DFT results

Calculations on the (110) surface of Ba2GdNbO6 (space group I4/m) (ending in O over 2 Ba, from the bulk band edges) with DFT-HSE06 yield an E_vac − E_VBM of 4.8 eV.

Calculations on Ag4HgSi2S7 (space group Cc) with DFT-r2SCAN yield an energy above the convex hull of 3 meV per atom, an E_coh per atom of 3.44 eV per atom, a calculated density of 4.96 g/cc and a SOC-corrected formation energy of -0.442 eV per atom.

Calculations on the (001) surface of CoGeTe (space group #61) (terminated by Te over Co) with DFT-r2SCAN yield a γ_surf of 0.8 J/m2.

Calculations on the (110) surface of YSc3O6 (space group #206) (terminated by O over ScO, O and 2 Y, from the bulk band edges) with DFT-r2SCAN yield an electron affinity of 1.0 eV.